Calculated properties

r²SCAN on HSE06 geometries predicts that Ni_Si in zinc-blende Si0.5Ge0.5 (F-43m) (an ordered alloy, charge +1, spin 1/2, about C3v symmetry, nucleus: Si with 4 Ge at 2.40 Å, 7.86 Å from the atom with the most spin, mean of 3 alike) (remark: sensitive to the k-mesh) has a site spin magnetisation (Voronoi-cell integration) of 0.008 electrons.
transition-state theory on r²SCAN+rVV10 gives an adsorbed In monomer at a type-B step (triangular microfacet) on Ag(111) (remark: this method missed its lab check on barriers; the prefactor is assumed, and may be tenfold off) a single-path rate of adatom descent at the step via atomic exchange at 25 °C of 3.7e+10 s⁻¹.
r²SCAN+rVV10 gives the etch step (*Ge)2(*GeH)Ge• + FNO(g) → (*Ge)2(*GeH)GeF + NO(g) (the dangling bond taking F from FNO) on dimerized Ge(100)-(2×1) with one terminal Ge-H bond per dimer atom (1.28 nm² slab model) a ΔZPE of reaction (isolated reactants to isolated products) of -0.02 eV.
binary-encounter-Bethe (BEB) theory on G0W0 levels//ωB97X-D3(BJ) gives gaseous CF3O (name: trifluoromethoxy radical) (remark: not checked against measurements) a total EI cross section (15 eV) of 0.0199 Å², a total EI cross section (20 eV) of 0.579 Å², a total EI cross section (30 eV) of 2.39 Å², a total EI cross section (50 eV) of 4.61 Å², a total EI cross section (70 eV) of 5.64 Å² and a total EI cross section (100 eV) of 6.17 Å².
HSE06 on r²SCAN geometries predicts that a Zn atom (bonded to 4 O; 3.39 Å from the defect) at an O vacancy holding one H (charge +1; as H on metal; the missing O was bonded to 2 In and 2 Zn; nearest metals Zn at 2.0 Å, In at 2.2 Å, Zn at 2.3 Å, In at 2.4 Å and In at 2.8 Å) in In-Zn-O in the amorphous phase (In:Zn at. ratio 1:5) (remark: such values missed their lab check; a learned potential made the glass) has an electric quadrupole interaction constant C_Q(⁶⁷Zn) of 20.1 MHz.
a mean-field microkinetic model on rev-vdW-DF2 (worse than guessing on published processes) predicts that thermal ALD of CoAl on Al/Co-terminated CoAl(110) using CoCl2, Al(CH3)2Cl and H2 in sequence (doses: 10 Pa for 2 s then 100 Pa for 10 s then 100 Pa for 10 s, with 5 s purges) (remark: this model missed its lab check; growth may be false or begin too cold, as the functionals may put it too far downhill; growth from the precursor alone may be false; unlimited, CVD-like growth from an endless supply of gas, off the film's composition) has a net Al GPC at 400 °C of 4.5 atoms/nm².
HSE06 on r²SCAN geometries predicts that an O atom (bonded to 2 In and 2 Ga; 3.84 Å from the defect) at interstitial H (charge -1; as a hydroxyl; nearest metals Ga at 2.2 Å, Ga at 2.3 Å, Ga at 2.3 Å, Ga at 2.6 Å and Ga at 2.7 Å) in In-Ga-O in the amorphous phase (In:Ga at. ratio 1:5) (remark: such values missed their lab check; a learned potential made the glass; metals trap two of the electrons, and in HSE06 such forms are almost never as stable as charge +1; includes a lasting rearrangement of the glass) has an oxygen-17 quadrupolar coupling C_Q of 3.82 MHz.
rev-vdW-DF2 gives the reaction MoCl4* → MoCl3* + Cl* on Mo(321) precovered with 7.2 CO per nm² (1.11 nm² cell) (remark: this method missed its lab check on clean surfaces' barriers; the layer rearranges into a higher form than its reference, and a lower one may exist; only an estimate, as no saddle converged; further bonds break past the saddle) an activation energy from the adsorbed reactant of 0.64 eV, an E_TS relative to the gas-phase reactant of -3.27 eV and a change in apparent activation energy relative to the clean surface, both measured from the gas phase of 2.64 eV.
r²SCAN molecular dynamics gives the recoil ejection of HfF5 from the surface of rearranged form of fluorinated monoclinic HfO2(-111), with F, then modified (O replaced by 2 F: 1.5 per nm²) (13.84 eV outward normal kick, whole HfF5 moiety with shared ligands, anchored by 2 Hf-O, 1 Hf-F and 5 F-Hf bonds, Hf 3.77 Å below the highest atom, 1.31 nm² cell, 0 K, 1 trajectory) (remark: may be off, as the trajectory didn't conserve energy well) an ejection angle from the surface normal as the HfF4 clears the surface of 31 deg, a parallel kinetic energy E_∥ of HfF4 on clearing the surface of 0.56 eV, a ro-vibrational KE of HfF4 upon detachment from the surface of 2.77 eV, a lattice kinetic energy as the departing HfF4 clears the slab of 2.40 eV and a maximum displacement magnitude among slab atoms when the HfF4 has just cleared the surface of 1.60 Å.
binary-encounter-Bethe (BEB) theory on G0W0 levels//ωB97X-D3(BJ) gives gaseous SiMe2(tBu) (name: (tert-butyl)dimethylsilicon) (remark: not checked against measurements) a rate coefficient for ionization by electron impact (Maxwell–Boltzmann distribution, k_BT_e = 2 eV) of 8.2e-16 m³/s, a rate coefficient for ionization by electron impact (Maxwell–Boltzmann distribution, k_BT_e = 3 eV) of 5.5e-15 m³/s, a rate coefficient for ionization by electron impact (Maxwell–Boltzmann distribution, k_BT_e = 5 eV) of 3.3e-14 m³/s and a rate coefficient for ionization by electron impact (Maxwell–Boltzmann distribution, k_BT_e = 10 eV) of 1.6e-13 m³/s.
PBEsol on r²SCAN geometries predicts that Pt diffusing interstitially in niobium diboride (P6/mmm) (remark: not checked against measurements) has a barrier to migration parallel to the (001) plane of 4.49 eV, an upper bound on the barrier to 3D long-range migration, E_m of 4.53 eV, a formation energy of the highest transition state for Pt migration, referenced to bulk Pt of 11.34 eV, a ΔE (true interstitial − most stable form, on a host atom's site) of 4.41 eV and an activation energy for migration as a true interstitial, with no stop on a host atom's site of 0.08 eV.
ωB97M-V//ωB97X-D3(BJ) predicts that the gas-phase reaction Rh(C2H4)2(acac) + CH3CH2I → Rh(C2H4)2(C2H5)(acac)I (acac: acetylacetonate) (remark: this method missed its lab check on transition metals' reaction enthalpies) has an enthalpy of reaction at 298 K of -15.2 kJ/mol, a ΔG_r at 1 bar and 100 °C of 49.8 kJ/mol, a ΔG_r at 1 bar and 200 °C of 67.3 kJ/mol, a ΔG_r at 1 bar and 300 °C of 84.5 kJ/mol and a ΔG_r at 1 bar and 400 °C of 101.6 kJ/mol.
r²SCAN with HSE06 band edges predicts that Si_i in c-boron phosphide (remark: a lower state may be missing; an unsure finite-size correction; unreliable, as a larger cell changes the relaxation energy greatly) has a Franck-Condon shift d_FC for capture of an electron by a center of charge +2 of 0.58 eV.
HSE06 ΔSCF on r²SCAN geometries gives an In atom (with a share of the trapped electrons; neighbours O at 2.08, 2.17 and 2.19 Å; nearest metal Ga at 2.67 Å; 1.57 Å from the defect) at an O vacancy (charge 0; the missing O was bonded to 1 In, 1 Ga and 1 Zn; nearest metals Ga at 1.5 Å, In at 1.6 Å, Zn at 2.2 Å, Ga at 3.3 Å and Ga at 3.6 Å) in amorphous 1:4:1 indium-gallium-zinc oxide (remark: not checked against measurements; a learned potential made the glass) an E_B(In 3d) − ⟨E_B(In 3d, defect-free film)⟩ of 0.09 eV.
r²SCAN+rVV10 predicts that the ligand transfer F* + Zn(C2H5)2 → C2H5* + ZnF(C2H5), which hands C2H5 to a top Hf atom (originally bonded to 6 F) on amorphous HfF4 (1.39 nm² cell) (remark: one site of one small amorphous model) has a net Bader charge on the reacting F atom at the saddle point of -0.74 e, a net Bader charge on the reacting Hf atom at the saddle point of 2.79 e, a net Bader charge on the reacting Zn atom at the saddle point of 1.02 e and a net Bader charge on the reacting C atom at the saddle point of -0.50 e.
DD-PBE0 on HSE06 geometries predicts that the Al_Sn–Nb_Sn pair in rutile tin dioxide (charge +1, spin 1/2, about Cs symmetry, nucleus: Sn with 6 O at 2.07 to 2.08 Å, 4.61 Å from the atom with the most spin) has a site spin magnetisation (Voronoi-cell integration) of -0.001 electrons.
DD-PBE0 on HSE06 geometries gives the Fe_Ga–Sc_Ga pair in hexagonal gallium nitride (charge 0, spin 5/2, about C1 symmetry, nucleus: Ga with 4 N at 1.93 to 1.96 Å, 3.24 Å from the atom with the most spin) (remark: the isotropic part lacks core polarization) a ⁶⁹Ga isotropic hyperfine coupling of 8.38 MHz and an axial hyperfine coupling constant b of ⁶⁹Ga (with A∥ = a + 2b) of 1.03 MHz.
LC-ωPBE-D3(BJ)/SMD//B3LYP-D4 gives the aqueous cleavage of the Si-N bond of Si(OH)3-NH2 (a cluster model of silicon nitride) by HF (no further explicit waters, etchant at 1 mol/L, associative path) (remark: this method missed its lab check) a complexation free energy at 25 °C (reactant complex minus separated reactants) of -3.7 kJ/mol, a G_rel of the 1st TS (forming Si–F bond, 25 °C, zero at separated reactants) of 16.1 kJ/mol, a ΔG of the adduct intermediate with respect to the separate reactants at 25 °C of -74.3 kJ/mol, a Gibbs free energy of TS2 (Si–N bond cleavage) relative to the separated reactants at 25 °C of -48.0 kJ/mol and a free energy of the product complex with respect to the isolated reactants at 25 °C of -66.7 kJ/mol.
r2SCAN meta-GGA gives the C_Al–Ge_Al pair in α-aluminum oxide (in the q = 0 charge state) (remark: such values missed their lab check) a mean O 1s BE shift vs. defect-free bulk in the initial-state approximation (3 atoms 1.9 Å from the defect centre, lower-valued of 2 groups at this distance) of -0.38 eV, an oxygen 1s initial-state chemical shift in binding energy, referenced to the perfect lattice and averaged over the 3 atoms in the higher-valued of 2 distinct sets lying 1.9 Å from the centre of the defect of 1.21 eV, an O 1s core-electron binding energy shift ΔCEBE referenced to defect-free bulk (initial-state model, mean of 3 atoms at a distance of 3.6 Å from the defect centre) of 0.26 eV, an O 1s core-electron binding energy shift ΔCEBE referenced to defect-free bulk (initial-state model, mean of 3 atoms at a distance of 3.9 Å from the defect centre) of -0.10 eV and an O 1s core-electron binding energy shift ΔCEBE referenced to defect-free bulk (initial-state model, mean of 2 atoms at a distance of 5.7 Å from the defect centre) of -0.33 eV.
r2SCAN meta-GGA gives an O vacancy with added Se near the interface of amorphous SiO2 on amorphous InGaZnO4 (1.3 Å into the amorphous InGaZnO4 from interface 1) (remark: one site in one model; shallow levels aren't counted; includes a wider rearrangement of the stack) an equilibrium charge state for E_F = E_VBM of a-InGaZnO4 of 4 e and a stable charge state with the Fermi level at the conduction band minimum of a-InGaZnO4 of 0.00 e.
PBE0-D3(BJ)//ωB97X-D3(BJ) gives the gas-phase dissociation MnCp(CO)(SMe2) → MnCp(CO) + Me2S (remark: not checked against measurements) a BDE at 0 K of 0.64 eV.
r²SCAN+rVV10 predicts that La,Ta co-doped antipolar orthorhombic Pbca ZrO2 with 6.25% La and 6.25% Ta on the cation sites (polar-phase (001) in-plane lattice, ε_∥ = -2%, this phase in its lowest-energy epitaxial orientation, single quasirandom Zr28La2Ta2O64 supercell) (remark: not checked against measurements) has a shortest edge length of the pseudo-cubic unit cell of 4.995 Å, an intermediate pseudocubic lattice parameter of 5.185 Å and a pseudocubic long-axis length of 5.283 Å.
HSE06 hybrid DFT gives the Al_Si–Y_Zr pair in zirconium silicate (I4_1/amd) (charge -1, spin 1/2, about Cs symmetry, nucleus: Y with 8 O at 2.18 to 2.41 Å, part of the defect, 2.3 Å from the atom with the most spin) a site spin magnetisation (Voronoi-cell integration) of -0.004 electrons, a local s-channel spin population (PAW-sphere projection) of -0.001 electrons, a p contribution to the site's PAW-sphere spin magnetisation of -0.004 electrons and an integrated d spin density inside the atomic PAW sphere of -0.005 electrons.
HISS gives interstitial H atom in the vicinity of the a-ZrO2/a-Al2O3 interface (host a-Al2O3, depth from interface 2: 4.7 Å, bonded neighbors: 1 O at q = +1, 2 Al at q = -1) (remark: one site in one model; one charge is only metastable; its depth differs with its charge; the same calculation in HSE06 missed its lab check) a (+1/0) charge transition level above the VBM of amorphous ZrO2 of 6.16 eV.
ωB97M-V/SMD//B3LYP-D4 predicts that the aqueous cleavage of the Ti-N bond of Ti(OOH)(OH)2-NHTi(OH)3 (a cluster model of titanium nitride in peroxide) by HF (extra explicit waters: 3, etchant: 1 M, path: new group binds to the metal first) (remark: this method missed its lab check; includes the metal's uptake of water; the metal may hold too few waters; forms with a further bridge, which can be much lower, were left out) has an electronic energy of the reactant complex relative to the isolated reactants of -102.3 kJ/mol, an electronic energy change from the separated reactants to the first transition state (forming the Ti-F bond) of -91.2 kJ/mol, an electronic energy of the intermediate (bond intact, new non-water ligand on the metal) relative to separated reactants of -128.2 kJ/mol, an E_el(TS2, Ti–N cleavage) − E_el(separated reactants) of -87.9 kJ/mol and an electronic energy of the post-reaction complex with respect to the separated reactants of -203.0 kJ/mol.
rev-vdW-DF2 gives the band of the Hf-Cl stretch of Cl bonded to Hf (one mode per cell) at the reacting site before the step (O)2HfCl2* + H2O → (O)2HfCl(OH)* + HCl (earlier: HfCl4 binds at O-H and loses Cl as HCl, then the grafted group loses Cl as HCl to another O-H) on amorphous SiO2 with a surface OH density of 4.1 nm⁻² (A_cell = 1.5 nm²) (remark: not checked against measurements; one small patch, and a learned potential made the glass; less sure, as it couples to atoms that were held) an IR intensity per cell from the dynamic dipole normal to the surface of 42 km/mol.
ωB97M-V/SMD//B3LYP-D4 predicts that the solvated second intermediate (INT2) in F⁻ cleavage of the W-O bond of cluster WO2(OH)-OWO2OH (WO3 model) in aqueous solution (4 further explicit waters, etchant at 1 mol/L, a path on which the metal first binds the new group; at this point: with the bond whole and a new group other than water on the metal) has a Wiberg bond order (WBO) of the tungsten–oxygen bond to the leaving group of 0.34, a net atomic charge of the tungsten centre from intrinsic atomic orbitals of 2.10 e, an IAO charge q(O) of the leaving atom of -0.88 e and a W-F WBO (newly formed bond) of 0.55.
r²SCAN + transition-state theory gives amorphous indium hafnium oxide (In:Hf = 5:1 in atomic ratio) with interstitial hydrogen (S1 (155-atom structural model)) (remark: a learned potential made the glass; the activation energy is too high, to judge by measurements on In-Ga-Zn oxides) a log₁₀(D / cm² s⁻¹) in charge state +1 at 100 °C of -18.1, a log₁₀(D / cm² s⁻¹) in charge state +1 at 200 °C of -14.6, a log₁₀(D / cm² s⁻¹) in charge state +1 at 300 °C of -12.3 and a log₁₀(D / cm² s⁻¹) in charge state +1 at 400 °C of -10.6.
r2SCAN meta-GGA predicts that ruthenium (Fm-3m) (relaxed [100] tensile loading at a fixed hydrostatic pressure of 8 GPa, with the pressurized crystal as the stress and strain reference) (remark: past the first instability in r2SCAN) has a ΔH at tensile strain ε = 10% of 138.5 meV/atom, a ΔH at tensile strain ε = 12.5% of 211.2 meV/atom, a ΔH at tensile strain ε = 15% of 295.3 meV/atom, a ΔH at tensile strain ε = 17.5% of 387.8 meV/atom, a ΔH at tensile strain ε = 20% of 485.8 meV/atom and a ΔH at tensile strain ε = 22.5% of 586.4 meV/atom.
HSE06-D3(BJ)//r²SCAN+rVV10 predicts that the reaction O-La(iPrCp)2* + H2O → O-La(iPrCp)(OH)* + iPrCpH (co-reactant's ligand exchange; following O-H* + La(iPrCp)3 → O-La(iPrCp)2* + iPrCpH; the grafted La is bonded to one O and two OH of the surface) on hydroxylated hexagonal La2O3(0001), with 10.0 OH per nm² (1.20 nm² cell) (remark: r2SCAN+rVV10 missed its lab check on barriers; the barrier may be largely the molecule's release from another site; the path ends above the lowest product, and the step's own rise may be far lower) has an overall activation energy, largest rise from any state to a later one, with desorption included of 1.93 eV.
DD-PBE0 on HSE06 geometries predicts that the Be_Ga–Zr_Ga pair in monoclinic gallium(III) oxide (charge +1, spin 1/2, on the Ga site with 4 O at a mean 1.84 Å and the Ga site with 6 O at a mean 2.00 Å, about C1 symmetry, nucleus: Ga with 6 O at 1.92 to 2.11 Å, 2.11 Å from the atom with the most spin) (remark: the isotropic part lacks core polarization) has a ⁶⁹Ga isotropic hyperfine coupling of -45.4 MHz and an axial hyperfine coupling constant b of ⁶⁹Ga (with A∥ = a + 2b) of -0.81 MHz.
r²SCAN on HSE06 geometries gives Hg_Ti in rutile titanium dioxide (P4_2/mnm) (charge -1, spin 1/2, about Ci symmetry, nucleus: O with 3 Ti at 1.93 to 1.99 Å, 4.59 Å from the atom with the most spin, mean of 4 alike) (remark: this charge is never the stable one) a quadrupolar coupling constant χ of oxygen-17 of 1.37 MHz and a site spin magnetisation (Voronoi-cell integration) of 0.016 electrons.